{"formula": "tetragonal TiOF", "sg": "#109", "xc": "DFT-r2SCAN", "maximum atomic magnetic moment μ_max [Bohr magnetons]": 0.71, "spontaneous magnetization [T]": 0.31, "abs(P(EF)) [%]": 100, "ferromagnetic stabilization energy relative to the lowest competing magnetic order [meV per magnetic atom]": 7}
{"formula": "orthorhombic U2BaPo6", "sg": "#71", "xc": "DFT-PBE", "net spin moment [μB per atom]": 0.00}
{"formula": "rhombohedral GaI3", "sg": "#148", "xc": "DFT-HSE06", "theoretical Eg [eV]": 2.03}
{"formula": "monoclinic KCO2F", "sg": "#8", "xc": "DFT-HSE06", "theoretical direct band gap [eV]": 7.09, "crystal density [g/cm³]": 2.09, "decomposition energy ΔEd (compound minus competing phases) [meV/atom]": 21}
{"formula": "LiScCrSe3", "sg": "P6322", "xc": "r2SCAN+rVV10", "cell volume per atom [A^3/atom]": 19.7}
{"formula": "cubic GaScRb2F6", "sg": "#225", "xc": "DFT-HSE06", "theoretical Eg [eV]": 5.49}
{"formula": "orthorhombic Fe2Mn3O2F8", "sg": "#58", "xc": "r2SCAN+U", "maximum atomic magnetic moment μ_max [Bohr magnetons]": 4.25, "spontaneous magnetization [T]": 0.00, "ferromagnetic stabilization energy relative to the lowest competing magnetic order [meV per magnetic atom]": -103}
{"formula": "Li7N2F", "sg": "Cmmm", "xc": "DFT-r2SCAN", "enthalpy of formation [eV/atom]": -0.83}
{"formula": "triclinic Hg9O8Cl2", "sg": "#2", "xc": "r2SCAN+D4", "net spin moment [μB per atom]": 0.00}
{"formula": "orthorhombic MgNa2F4", "sg": "#65", "xc": "DFT-r2SCAN", "net spin moment [μB per atom]": 0.00}
{"formula": "tetragonal PtLaGe", "sg": "#109", "xc": "phonons alone in PBEsol, at 300 K", "300 K mean free path of conduction electrons [nm]": 2.0}
{"formula": "monoclinic CoLiF4", "sg": "#9", "xc": "DFT-r2SCAN", "max. AM spin splitting [eV]": 0.34, "average altermagnetic spin splitting [eV]": 0.042, "energy gain of the most stable altermagnetic configuration over the lowest non-altermagnetic one [meV per magnetic atom]": 14.4}